PW91 run on ordered Na₀.₅K₁.₅S [Fd3̄m] finished: calculated minimum direct band gap = 1.946 eV
GW (G0W0@PBEsol) run on AlBP2 [P-6m2] finished: calculated minimum direct band gap = 1.503 eV
PBE0 run on Ga₆P₂AsSb₃ [Pmm2], constrained to the In₆P₂AsSb₃ lattice (remark: doubtful: the k-mesh, or the interpolation on it, may be too coarse) finished: calculated minimum direct band gap = 0.662 eV
revPBE+D3(BJ) run on Cd3In2GeO8 [Cm] finished: calculated minimum direct band gap = 0.562 eV